Computed values

Calculations on a C atom (in a molecule with no bond to the surface; bonded to 3 H and C; C-C 1.51 Å; one of 3 alike) of intact adsorbed Hf(NEtMe)4 on silanol-terminated SiO₂ (α-cristobalite, (101) face) with 4.9 single ≡Si–OH sites per nm² (at a coverage of 0.61/nm²) with r2SCAN on r2SCAN+rVV10 geometries (remark: at best metastable, as a reacted form is lower) yield a Bader charge of C (ground state) of -0.02 e, a Bader charge of C (with the core hole, counting its charge) of -1.12 e, an adsorbate's gain of Bader electrons with the core hole (which overstates the charge transfer) of 0.05 and a range of the initial-state C 1s shifts over the like atoms (highest less lowest) of 0.22 eV. With r2SCAN on r2SCAN+rVV10 geometries, we obtain for a C atom (in CH3O3S; bonded to 3 H and S) of reacted MeSO3H (split into CH3O3S (on Hf) and H (on O)) on hydroxylated monoclinic HfO2(-111), with 2.3 terminal OH and 2.3 bridging OH per nm² (coverage 0.76 per nm²) (remark: other products may be lower) a Bader charge of C (ground state) of -0.17 e, a Bader charge of C (with the core hole, counting its charge) of -1.18 e and an adsorbate's gain of Bader electrons with the core hole (which overstates the charge transfer) of 0.13. With r2SCAN on r2SCAN+rVV10 geometries, we obtain for a C atom (bonded to 3 H and C) of intact adsorbed EtSH on p(2×1)-O/Mo(110) (0.5 ML, threefold hollow) (at a coverage of 0.89/nm²) (remark: at best metastable, as a reacted form is lower; the hole is probably overscreened in this small cell) a Bader charge of C (with the core hole, counting its charge) of -1.11 e and an adsorbate's gain of Bader electrons with the core hole (which overstates the charge transfer) of 0.44. Calculations on a C atom (in C12H13Ru; bonded to H, 2 C and Ru; C-C 1.44 to 1.52 Å, C-Ru 2.19 Å) of reacted (benzene)(1,3-cyclohexadiene)ruthenium (split into C12H13Ru (on Ru) and H (on Ru)) on clean Ru(0001) (at a coverage of 0.99/nm²) with r2SCAN on r2SCAN+rVV10 geometries (remark: other products may be lower) yield a Bader charge of C (ground state) of -0.17 e, a Bader charge of C (with the core hole, counting its charge) of -1.13 e and an adsorbate's gain of Bader electrons with the core hole (which overstates the charge transfer) of 0.77. With r2SCAN on r2SCAN+rVV10 geometries, we obtain for a C atom (in CH3; bonded to 3 H, and to Si of the surface) of reacted AlMe3 (split into C2H6AlCl (with Cl from the slab, with no bond to the surface) and CH3 (on Si)) on Si(111):Cl with a single Cl on every topmost Si atom (at a coverage of 0.87/nm²) (remark: other products may be lower) a Bader charge of C (ground state) of -0.86 e, a Bader charge of C (with the core hole, counting its charge) of -1.47 e and an adsorbate's gain of Bader electrons with the core hole (which overstates the charge transfer) of 0.32. Calculations on a C atom (in CH3; bonded to 3 H, and to In of the surface) of reacted (3-dimethylaminopropyl)dimethylindium (split into C6H15InN (on O) and CH3 (on In)) on bare amorphous InGaZnO₄ substrate (at a coverage of 0.86/nm²) with r2SCAN on r2SCAN+rVV10 geometries (remark: one small patch, and a learned potential made the glass; other products may be lower) yield a Bader charge of C (ground state) of -0.34 e, a Bader charge of C (with the core hole, counting its charge) of -1.22 e and an adsorbate's gain of Bader electrons with the core hole (which overstates the charge transfer) of 0.39.